Simulation summary

## LiAgGa2 in P2/m
r2SCAN results
avg. NN distance at the Ag site (12 neighbors): 2.843 Å

## monoclinic AgAl$_5$ in P2/m
PBE results
avg. NN distance at the Ag site (12 neighbors): 2.881 Å

## PtAgAu2 in P2/m
PBEsol results
avg. NN distance at the Ag site (12 neighbors): 2.852 Å